We ran harmonic transition-state theory on rev-vdW-DF2 on the reaction Mo(NO)* → Mo* + NO* on Mo(111) (remark: this method missed its lab check on barriers; only an estimate, as no saddle converged) and found that its log10 of the forward rate constant in s⁻¹ (200 °C) is 10.0, its log10 of the forward rate constant in s⁻¹ (300 °C) is 10.5, its log10 of the forward rate constant in s⁻¹ (400 °C) is 10.9 and its log10 of the backward rate constant in s⁻¹ (300 °C, per site at unit coverages) is 8.5.

When the reaction SiCl3CH3* → CH3* + SiCl3* on Ru(0001) is calculated with harmonic transition-state theory on r2SCAN+rVV10//rev-vdW-DF2 (remark: the same calculation in rev-vdW-DF2 missed its lab check on barriers; further bonds break past the saddle), the log10 of the forward rate constant in s⁻¹ (200 °C) is 7.9, the log10 of the forward rate constant in s⁻¹ (300 °C) is 8.6, the log10 of the forward rate constant in s⁻¹ (400 °C) is 9.1, the log10 of the backward rate constant in s⁻¹ (300 °C, per site at unit coverages) is -5.2 and the log10 of the reaction probability per collision from the gas (300 °C) is -0.5.

When the surface reaction CH3C(CH)O_ads → CH3CO_ads + CH_ads over Ir(111) is calculated with harmonic transition-state theory on r2SCAN+rVV10//rev-vdW-DF2 (remark: the same calculation in rev-vdW-DF2 missed its lab check on barriers), the log10 of the forward rate constant in s⁻¹ (200 °C) is 6.8, the log10 of the forward rate constant in s⁻¹ (300 °C) is 7.8, the log10 of the forward rate constant in s⁻¹ (400 °C) is 8.5 and the log10 of the backward rate constant in s⁻¹ (300 °C, per site at unit coverages) is 1.8.

We ran harmonic transition-state theory on r2SCAN+rVV10//rev-vdW-DF2 on the decomposition of surface-bound CH3C(CH2)CH3 to surface-bound CH3CCH3 and CH2 on silicon-terminated tetragonal WSi2(112) (remark: the same calculation in rev-vdW-DF2 missed its lab check on barriers) and found that its log10 of the forward rate constant in s⁻¹ (200 °C) is -3.7, its log10 of the forward rate constant in s⁻¹ (300 °C) is -0.7, its log10 of the forward rate constant in s⁻¹ (400 °C) is 1.5 and its log10 of the reaction probability per collision from the gas (300 °C) is -6.6.

We ran harmonic transition-state theory on RPBE//rev-vdW-DF2 on SiClF* → SiCl* + F* on the Si-terminated C54-TiSi2(111) surface and found that its log10 of the forward rate constant in s⁻¹ (200 °C) is 4.3, its log10 of the forward rate constant in s⁻¹ (300 °C) is 5.8, its log10 of the forward rate constant in s⁻¹ (400 °C) is 6.8 and its log10 of the backward rate constant in s⁻¹ (300 °C, per site at unit coverages) is 8.2.

When the elementary step CF4* + * → CF3* + F* on Rh(211) is calculated with harmonic transition-state theory on rev-vdW-DF2 (remark: this method missed its lab check on barriers), the log10 of the forward rate constant in s⁻¹ (200 °C) is -2.9, the log10 of the forward rate constant in s⁻¹ (300 °C) is 0.0, the log10 of the forward rate constant in s⁻¹ (400 °C) is 2.0, the log10 of the backward rate constant in s⁻¹ (300 °C, per site at unit coverages) is -7.0 and the log10 of the reaction probability per collision from the gas (300 °C) is -13.3.

When the formation of CH3* and SiCl2* from SiCl2CH3* on (10-11)-oriented hexagonal MoSi2 with a terminating Si layer is calculated with harmonic transition-state theory on r2SCAN+rVV10//rev-vdW-DF2 (remark: the same calculation in rev-vdW-DF2 missed its lab check on barriers), the log10 of the forward rate constant in s⁻¹ (200 °C) is 5.6, the log10 of the forward rate constant in s⁻¹ (300 °C) is 6.8, the log10 of the forward rate constant in s⁻¹ (400 °C) is 7.6 and the log10 of the backward rate constant in s⁻¹ (300 °C, per site at unit coverages) is 2.8.

We ran harmonic transition-state theory on optB88-vdW//rev-vdW-DF2 on TaF2(a) → TaF(a) + F(a) on the Al-terminated (110) face of Al3Ta (remark: the same calculation in rev-vdW-DF2 missed its lab check on barriers; DFT didn't follow the whole path) and found that its log10 of the forward rate constant in s⁻¹ (200 °C) is 6.1, its log10 of the forward rate constant in s⁻¹ (300 °C) is 7.2, its log10 of the forward rate constant in s⁻¹ (400 °C) is 8.0 and its log10 of the backward rate constant in s⁻¹ (300 °C, per site at unit coverages) is 9.1.

We ran harmonic transition-state theory on optB88-vdW//rev-vdW-DF2 on the surface reaction Ta(NH)F(a) → TaNF(a) + H(a) on the N termination of ε-TaN(10-11) (remark: the same calculation in rev-vdW-DF2 missed its lab check on barriers) and found that its log10 of the forward rate constant in s⁻¹ (200 °C) is 5.6, its log10 of the forward rate constant in s⁻¹ (300 °C) is 6.9, its log10 of the forward rate constant in s⁻¹ (400 °C) is 7.8 and its log10 of the backward rate constant in s⁻¹ (300 °C, per site at unit coverages) is 0.0.

We ran harmonic transition-state theory on RPBE//rev-vdW-DF2 on loss of a C atom from CCHCHC* to give CHCHC* + C* on an Al-terminated θ-CuAl2(001) slab and found that its log10 of the forward rate constant in s⁻¹ (200 °C) is 0.9, its log10 of the forward rate constant in s⁻¹ (300 °C) is 3.1, its log10 of the forward rate constant in s⁻¹ (400 °C) is 4.6 and its log10 of the backward rate constant in s⁻¹ (300 °C, per site at unit coverages) is 3.3.

When the reaction AlH2(N(CH3)3)* → AlH(N(CH3)3)* + H* on Al/Ni-terminated NiAl(110) is calculated with harmonic transition-state theory on rev-vdW-DF2 (remark: this method missed its lab check on barriers), the log10 of the forward rate constant in s⁻¹ (200 °C) is 11.9, the log10 of the forward rate constant in s⁻¹ (300 °C) is 12.1, the log10 of the forward rate constant in s⁻¹ (400 °C) is 12.3 and the log10 of the backward rate constant in s⁻¹ (300 °C, per site at unit coverages) is 11.5.